{"compound": "orthorhombic CrGeTe2", "space_group": "Pnnm", "system": "(0 0 1)-oriented surface, 8.1 Å thick film", "method": "DFT (LDA)", "N(E) within ~0.2 eV of EF [states/eV per atom]": 0.292, "spin polarization P close to the Fermi level [%]": 99.26, "largest single-site spin moment (m_max) [μ_B]": 3.793}
{"compound": "Y2O3", "space_group": "R-3c", "system": "neutral Li interstitial, 30-atom cell, Y-rich", "method": "DFT (r2SCAN)", "defect formation energy [eV]": 2.05}